[r2SCAN+rVV10] Ni₄Cu₅ (I4/mmm): highest magnetic moment on any atom = 0.49 μ_B, saturation magnetization = 0.00 T, absolute spin polarisation at the Fermi level = 0.00 %, energy change from FM to the most stable non-FM ordering = -5 meV per magnetic atom
[r2SCAN+rVV10] EuRh3B (Pm-3m): highest magnetic moment on any atom = 6.48 μ_B, saturation magnetization = 0.87 T, absolute spin polarisation at the Fermi level = 70 %, energy change from FM to the most stable non-FM ordering = 45 meV per magnetic atom
[DFT-r2SCAN] NiSb₂O₄ (P4₂/mbc): highest magnetic moment on any atom = 1.65 μ_B, saturation magnetization = 0.00 T, energy change from FM to the most stable non-FM ordering = -11 meV per magnetic atom
[rev-vdW-DF2] (SF₆)₇(AsF₆) (Im-3m) (remark: the magnetic order is undecided): highest magnetic moment on any atom = 0.14 μ_B, saturation magnetization = 0.01 T, absolute spin polarisation at the Fermi level = 59 %
[DFT-HSE06] NaNdFeWO₆ (P2₁) (remark: 4f moments left out): highest magnetic moment on any atom = 3.44 μ_B, saturation magnetization = 0.00 T, energy change from FM to the most stable non-FM ordering = -4 meV per magnetic atom
[r2SCAN+U] NaLi₂MnO₄ (Pmn2₁): highest magnetic moment on any atom = 1.58 μ_B, saturation magnetization = 0.26 T, energy change from FM to the most stable non-FM ordering = 1 meV per magnetic atom
[r2SCAN+U] Zn₇Ni₈FeO₁₆ (R-3m): highest magnetic moment on any atom = 3.43 μ_B, saturation magnetization = 0.00 T, energy change from FM to the most stable non-FM ordering = -21 meV per magnetic atom
[DFT-r2SCAN] HfNi₅ (F-43m): highest magnetic moment on any atom = 0.66 μ_B, saturation magnetization = 0.24 T, absolute spin polarisation at the Fermi level = 59 %, energy change from FM to the most stable non-FM ordering = 57 meV per magnetic atom
[r2SCAN+U] YVW₂O₈ (P2/c): highest magnetic moment on any atom = 1.61 μ_B, saturation magnetization = 0.33 T, energy change from FM to the most stable non-FM ordering = 6 meV per magnetic atom
[DFT-r2SCAN] Ag₃GeO₄ (C2): highest magnetic moment on any atom = 0.24 μ_B, saturation magnetization = 0.10 T, absolute spin polarisation at the Fermi level = 72 %, energy change from FM to the most stable non-FM ordering = 4 meV per magnetic atom
[DFT-r2SCAN] Fe4Ni15Sn (P4/mmm) (remark: the magnetic order is undecided): highest magnetic moment on any atom = 3.21 μ_B, saturation magnetization = 1.15 T, absolute spin polarisation at the Fermi level = 51 %, energy change from FM to the most stable non-FM ordering = 2 meV per magnetic atom
[DFT-r2SCAN] Bi₄RhGe₅O₁₈ (Pm) (remark: the magnetic order is undecided): highest magnetic moment on any atom = 0.47 μ_B, saturation magnetization = 0.03 T, energy change from FM to the most stable non-FM ordering = 0.0 meV per magnetic atom
[DFT-r2SCAN] Sm2Fe4Co13 (R3m) (remark: 4f moments left out): highest magnetic moment on any atom = 3.00 μ_B, saturation magnetization = 1.51 T, absolute spin polarisation at the Fermi level = 62 %, energy change from FM to the most stable non-FM ordering = 84 meV per magnetic atom
[DFT-r2SCAN] La6Au2N (P21/c) (remark: the magnetic order is undecided): highest magnetic moment on any atom = 0.04 μ_B, saturation magnetization = 0.03 T, absolute spin polarisation at the Fermi level = 3 %
[DFT-r2SCAN] BiPuO₄ (I4₁/amd): highest magnetic moment on any atom = 3.23 μ_B, saturation magnetization = 0.44 T, absolute spin polarisation at the Fermi level = 89 %, energy change from FM to the most stable non-FM ordering = 56 meV per magnetic atom
[DFT-r2SCAN] Ba3GaO5 (I4/mcm): highest magnetic moment on any atom = 0.51 μ_B, saturation magnetization = 0.08 T, absolute spin polarisation at the Fermi level = 100 %, energy change from FM to the most stable non-FM ordering = 31 meV per magnetic atom
[r2SCAN+U] Cu₂₀CrO₁₂(AsO₄)₇ (P1) (remark: the magnetic order is undecided): highest magnetic moment on any atom = 0.71 μ_B, saturation magnetization = 0.04 T, energy change from FM to the most stable non-FM ordering = -20 meV per magnetic atom
[DFT-r2SCAN] Np₂Ir₃Ga (P6₃/mmc): highest magnetic moment on any atom = 3.34 μ_B, saturation magnetization = 0.00 T, absolute spin polarisation at the Fermi level = 0.00 %, energy change from FM to the most stable non-FM ordering = -49 meV per magnetic atom
[DFT-r2SCAN] CaFeSi (P4/nmm): highest magnetic moment on any atom = 2.56 μ_B, saturation magnetization = 0.00 T, absolute spin polarisation at the Fermi level = 0.00 %, energy change from FM to the most stable non-FM ordering = -152 meV per magnetic atom
[DFT-HSE06] Ba₇CrNb₄V₄O₂₄ (C2): highest magnetic moment on any atom = 3.04 μ_B, saturation magnetization = 0.00 T, energy change from FM to the most stable non-FM ordering = -23 meV per magnetic atom
[DFT-r2SCAN] Ag₄Cu₈PtP₃S₁₆ (P1) (remark: the magnetic order is undecided): highest magnetic moment on any atom = 0.19 μ_B, saturation magnetization = 0.02 T
[r2SCAN+U] Mn2VO5 (Pnma): highest magnetic moment on any atom = 4.17 μ_B, saturation magnetization = 0.47 T, energy change from FM to the most stable non-FM ordering = -6 meV per magnetic atom
[DFT-r2SCAN] BaVTeO6 (P-31c): highest magnetic moment on any atom = 0.77 μ_B, saturation magnetization = 0.00 T, energy change from FM to the most stable non-FM ordering = -10 meV per magnetic atom
[r2SCAN+U] Ni₇O₈ (Fm-3m): highest magnetic moment on any atom = 1.66 μ_B, saturation magnetization = 0.00 T, energy change from FM to the most stable non-FM ordering = -107 meV per magnetic atom
[DFT-HSE06] La8V7WO32 (P1) (remark: the magnetic order is undecided): highest magnetic moment on any atom = 0.70 μ_B, saturation magnetization = 0.02 T
[DFT-r2SCAN] ScNi₅ (P6/mmm): highest magnetic moment on any atom = 0.53 μ_B, saturation magnetization = 0.30 T, absolute spin polarisation at the Fermi level = 50 %, energy change from FM to the most stable non-FM ordering = 24 meV per magnetic atom
[r2SCAN+U] Na₃Fe₃TiO₈ (P2/m): highest magnetic moment on any atom = 4.01 μ_B, saturation magnetization = 0.00 T, energy change from FM to the most stable non-FM ordering = -5 meV per magnetic atom
[r2SCAN+U] ZnCo15(CO3)16 (R-3): highest magnetic moment on any atom = 2.64 μ_B, saturation magnetization = 0.05 T, energy change from FM to the most stable non-FM ordering = -6 meV per magnetic atom
[r2SCANh] Na₂CrF₄ (P2₁/c) (remark: the magnetic order is undecided): highest magnetic moment on any atom = 3.09 μ_B, saturation magnetization = 0.53 T, energy change from FM to the most stable non-FM ordering = 0.0 meV per magnetic atom
[r2SCAN+rVV10] FeCd₃In₈Sn₄As₁₆ (I-4m2): highest magnetic moment on any atom = 3.22 μ_B, saturation magnetization = 0.00 T, energy change from FM to the most stable non-FM ordering = -14 meV per magnetic atom
[r2SCAN+rVV10] V6O11 (P-1): highest magnetic moment on any atom = 1.24 μ_B, saturation magnetization = 0.55 T, absolute spin polarisation at the Fermi level = 100 %, energy change from FM to the most stable non-FM ordering = 13 meV per magnetic atom
[DFT-r2SCAN] Ag16Ta15MoO48 (P1): highest magnetic moment on any atom = 0.43 μ_B, saturation magnetization = 0.00 T, energy change from FM to the most stable non-FM ordering = -5 meV per magnetic atom